## CH3CCH2* on Ni/Si-terminated NiSi(111) with Si* preadsorbed at 13.0 nm⁻², lateral cell area: 1.16 nm²
rev-vdW-DF2 results
net charge of the adsorbed species by Bader analysis: -1.84 e
adsorption-induced work function change: -0.36 eV
ω_max of the adsorbate (harmonic): 2979 cm-1

## amorphous Si2N2O surface terminated with 1.7 NH2, 3.4 OH and 3.4 NH groups per nm², inhibitor layer of butanethiol (bound by BuSH + NH2* → C4H9S* + NH3), lateral cell area 1.18 nm², 0.8 molecules per square nanometre
r²SCAN+rVV10 results
remark: one patch of a glass that a learned potential made; the slab has a lower form; this layer may not form
mean surface-adsorbate S-Si bond length: 2.12 Å
mean Bader charge summed over the atoms of a molecule's largest adsorbed fragment: -0.71 e
change in cell dipole moment relative to the uninhibited surface, positive with the positive end outward: -0.09 e Å

## isolated Ba⁰–La⁰ atom pair, lowest state found, V(r)/(Z_1Z_2e²/4πε_0r)
scalar-relativistic r²SCAN results
remark: not checked against measurements; r2SCAN's free La atom has a configuration that isn't the lowest in CCSD(T)
screening function at an interatomic distance of 1.2 Å: 0.00433
screening function at an interatomic distance of 1.3 Å: 0.00336
screening function at an interatomic distance of 1.4 Å: 0.00259
screening function at an interatomic distance of 1.5 Å: 0.00196
screening function at an interatomic distance of 1.6 Å: 0.00146
screening function at an interatomic distance of 1.8 Å: 0.000772

## rutile TiO2 with 2 Ga for Ti and 1 O vacancy in 8 formula units, lowest arrangement found, (110) film at -2% biaxial strain, space group Cm, the ideal rutile cell's axes a ≤ b, single domain at 0 K and fixed strain
PBEsol results
remark: the same calculation in r2SCAN+rVV10 missed its lab check; for one orientation of the dopants; the cell is polar, so this may be a frozen ferroelectric's response; undoped rutile TiO2 comes out much too soft
smallest eigenvalue of the static dielectric tensor: 36.2
principal static dielectric constant ε_2 (ε_1 ≤ ε_2 ≤ ε_3): 42.3
highest principal value of the static permittivity tensor: 133

## silicon impurity at the CSL Σ3 (112)[1-10] symmetric tilt boundary in face-centred cubic rhodium, one Rh atom replaced by solute per 0.71 nm² of GB, 1.4 Å from the boundary plane
r²SCAN results
remark: this method missed its lab check
segregation energy ΔE_seg from a bulk Rh substitutional site (negative if bound): -0.41 eV

## slab model of the tetragonal HfO2 (101) surface (P42/nmc, free-standing, 5 cation layers), indexed with a = 3.6 Å, b = 3.6 Å, c = 5.2 Å, coverage of 5 H2O per 45 Å² on each surface
r²SCAN+rVV10 results
remark: not checked against measurements; it may have no barrier to the lower form; only metastable
CN_eff (cation layer 1 from the surface, two-face average): 6.6
CN_eff (cation layer 2 from the surface, two-face average): 6.5
CN_eff (cation layer 3 from the surface, two-face average): 6.6

## regular In-O bond near the a-HfO2/a-In2O3 interface, 0.5 Å into the amorphous In2O3 from interface 1, total charge 0, reaction: among the atoms of In-O + H2, a step that breaks In-O, In-O, In-O, In-O, In-O, In-O and H-H and forms In-O, In-O, In-O, In-H, In-H, In-O, In-O, In-O and O-H
HSE06 results
remark: one path at one site in one model; may include a change elsewhere in the stack; not checked against measurements
reaction energy (negative = exothermic): -0.85 eV

## cubic calcium difluoride (#225), (311) face, fluorite-type structure, 16.4 Å slab, relaxed in the 1×1 cell, a corrugated cut whose sides interlock by 0.82 Å, with F outermost on both sides, for the F atom 1.51 Å below the outermost atom
r²SCAN results
atomic displacement along the outward surface normal from the bulk-truncated position: -0.03 Å
in-plane shift Δr_∥ from the bulk lattice site: 0.11 Å
Bader effective charge Q: -0.85 e
shortest fluorine-calcium distance: 2.272 Å

## free-standing monolayer h-BN with one H-functionalized pore (six-atom ring vacancy, one H at each of the 6 rim sites) and a single H2S molecule on the sheet
transition-state theory on RPBE-D3(0) on r²SCAN+rVV10 geometries results
remark: not checked against measurements; rough, by a factor of ten or more; no tunnelling
log10(rate/s⁻¹) for single-pore barrier crossing from the gas (p = 1 bar, T = 25 °C): -26.9
log10(rate/s⁻¹) for single-pore barrier crossing from the gas (p = 1 bar, T = 400 °C): -9.4

## Si dangling bond (backed by three C) with added H near the interface of nitrided SiO2 on the polar faces of 4H-SiC, 0.7 Å into the 4H-SiC from interface 1, the Si face, (0001), of 4H-SiC against nitrided SiO2
HISS results
remark: one site in one model; a lower structure may be missing; the same calculation in HSE06 missed its lab check
passivation energy E_pass vs. H2 molecules at E_F = E_v + E_g/2 of 4H-SiC (exothermic if negative): -1.67 eV

## α-cristobalite SiO2(101) slab bearing 4.9 single silanols (≡Si-OH) per square nanometer of surface, band of the Si-O stretch of OH bonded to Si (mixed with the motion of the slab's own bonds; one mode per cell) at the reacting site after the step O-H* + Hf(OMe)4 → O-Hf(OMe)3* + MeOH, A_cell = 1.6 nm²
rev-vdW-DF2 results
remark: the product may have lower forms
average length of the stretching bonds: 1.629 Å

## cleavage of hydrogen from surface-bound CH3C(CH2)NCH, with CH2C(CH2)NCH and H both staying adsorbed, on CoSi2(111) terminated by silicon
rev-vdW-DF2 results
remark: this method missed its lab check
forward activation barrier from the adsorbed reactant: 1.01 eV

## Pca2_1 HfO2:(Gd,Sc) with 3.12% Gd and 3.12% Sc on the cation sublattice and 1.56% charge-compensating V_O on the O sublattice, fully relaxed, single Hf30GdScO63 SQS
r²SCAN+rVV10 results
remark: not checked against measurements
lattice parameter a: 5.237 Å
lattice parameter b: 5.031 Å
c-axis length: 5.068 Å

## gaseous AsOBr3, name: tribromooxoarsenic
CCSD(T)//ωB97X-D3(BJ) results
remark: not checked against measurements
ionisation energy (vertical): 10.93 eV
adiabatic IP: 10.29 eV
VEA: 1.83 eV
electron affinity (adiabatic): 3.02 eV
anion vertical detachment energy: 3.76 eV

## amorphous Al2O3 surface bearing 7.2 OH groups per nm², Mo(CO)6 adsorbed on a full inhibitor layer of 2,2,6,6-tetramethyl-3,5-heptanedione (enol) (bound by Hthd + OH* → C11H19O2* + H2O; 1.8 per nm²), slab cell with a surface area of 1.11 nm²
ωB97M-V//r²SCAN+rVV10 results
remark: not checked against measurements; one patch of a glass that a learned potential made; the slab has a lower form
molecular adsorption energy (negative if bound): -0.47 eV

## clean Ag(111) surface after uptake of 4.6 I atoms/nm², reaction 1/2 I2(g) → I(surface), A = 0.86 nm² per surface cell
r²SCAN+rVV10 results
remark: this method missed its lab check
mean reaction energy between zero coverage and this coverage: -1.88 eV
average reaction energy from 3.5 per nm² to this coverage: -1.91 eV